DFT results

Task: estimate the r²SCAN with HSE06 band edges result for crystalline Ag on top of a-HfSiO₄ (remark: a learned potential made the glass; doubtful).
Answer: p-type Schottky barrier 4.355 eV

Task: estimate the r²SCAN+rVV10 with HSE06 band edges result for R-3m NaInS2(10-14) on Fm-3m CaO(100).
Answer: VBO (NaInS₂ − CaO) 0.38 eV and CBO (NaInS₂ − CaO) -2.13 eV

Q: What does r²SCAN+rVV10 with HSE06 band edges give for a ZrAl₃(101) (I4/mmm)/RbErS₂(101̄4) (R3̄m) Schottky contact (remark: this method failed a lab check: a barrier's change between two metals on one substrate; 4f levels left out)?
A: The n-type Schottky barrier is 0.73 eV and the p-type Schottky barrier is 2.43 eV.

Q: What does r²SCAN with HSE06 band edges give for Nb₂AlC in contact with AlGaN₂(101̄0) (remark: this method failed its lab check)?
A: The n-type Schottky barrier is 1.98 eV and the p-type Schottky barrier is 2.20 eV.

Task: estimate the r²SCAN+rVV10 result for Pa-3 PdAs2(100) on I-42m Cu2CdSiTe4(001).
Answer: shortest distance across the interface 2.42 Å and interface dipole potential 0.46 eV

Task: estimate the r²SCAN+rVV10 result for the Ni(111)/In₂O₃(011̄2) (corundum structure) interface.
Answer: interfacial spacing d 1.32 Å

Q: What does HSE06 + SOC give for AlN/Al0.5Ga0.5N on Al0.8125Ga0.1875N(0001) (remark: this method failed a lab check: barrier for holes)?
A: The VBO (AlN − Al₀.₅Ga₀.₅N) is -0.375 eV.

Task: estimate the a dielectric-dependent hybrid + SOC result for Sr0.5Pb0.5Ti0.75Ge0.25O3/KTaO3 on SrTiO3(001).
Answer: VBO (Sr₀.₅Pb₀.₅Ti₀.₇₅Ge₀.₂₅O₃ − KTaO₃) 1.221 eV, calculated band gap of Sr₀.₅Pb₀.₅Ti₀.₇₅Ge₀.₂₅O₃ 2.709 eV and calculated band gap of KTaO₃ 3.854 eV

Q: What does r²SCAN with HSE06 band edges give for crystalline Nb3MoN4 on amorphous ZrO2 with 2 O/nm² between them (remark: a learned potential made the glass; doubtful)?
A: The p-type Schottky barrier is 3.646 eV.

Task: estimate the r²SCAN with HSE06 band edges result for MoRh3 on AlGaN2(000-1) (remark: this method failed its lab check).
Answer: n-type Schottky barrier 1.69 eV and p-type Schottky barrier 2.49 eV

Task: estimate the DFT (r2SCAN) result for MoP in contact with 4H-SiC(0001).
Answer: interface energy per unit area 1.34 J m⁻²

Task: estimate the dielectric-dependent PBE0 result for monolayer MoS₂ with an a-Al₀.₆La₀.₄O₁.₅ overlayer (remark: a learned potential made the glass; this method failed its lab check).
Answer: calculated insulator bandgap E_g 6.325 eV

Q: What does r²SCAN with HSE06 band edges give for Rh2P on ZnS(110) (remark: this method failed its lab check)?
A: The n-type Schottky barrier is 1.26 eV and the p-type Schottky barrier is 2.10 eV.

Q: What does r²SCAN+rVV10 give for Nb₂Se(100) (C2/m) on top of InBO₃(101̄1) (R3̄c)?
A: The shortest distance across the interface is 1.97 Å and the interface dipole potential is 0.19 eV.

Q: What does r²SCAN+rVV10 give for Lu(101̄0) (P6₃/mmc) on top of SrGa₄O₇(110) (C2/c) (remark: this method failed a lab check: work of separation)?
A: The W_sep is 3.01 J m⁻².

Task: estimate the a dielectric-dependent hybrid + SOC result for the β-Al₀.₂₅Ga₁.₇₅O₃/β-Al₁.₂₅Ga₀.₇₅O₃ interface, coherently strained to (010)-oriented β-Al₀.₂₅Ga₁.₇₅O₃.
Answer: CBO (β-Al₁.₂₅Ga₀.₇₅O₃ − β-Al₀.₂₅Ga₁.₇₅O₃) 1.035 eV, calculated band gap of β-Al₀.₂₅Ga₁.₇₅O₃ 5.310 eV and calculated band gap of β-Al₁.₂₅Ga₀.₇₅O₃ 6.448 eV